Computed values

Formula & Symmetry & Case & Functional & Remark & Fault energy per unit area [mJ/m²] \\
\hline
hexagonal silicon carbide & P6$_3$mc & single-layer Shockley stacking fault, (3,1) in Zhdanov's notation, in the (0001) plane, 4H polytype, Zhdanov notation read towards the Si face, 2% biaxial compressive strain in the plane & r2SCAN & not checked against measurements & 16.0 \\